{"compound": "OsFeNi₆", "space_group": "C2/m", "method": "DFT-PBE", "d_min(Os–first shell) [Å]": 2.515, "longest Os–X distance (X = first-shell neighbor) [Å]": 2.540}
{"compound": "Bi2Os2O7", "space_group": "Fd-3m", "system": "+1.5% biaxial strain in the (001) plane", "method": "DFT-r2SCAN", "remark": "doubtful", "d_min(Os–first shell) [Å]": 2.008}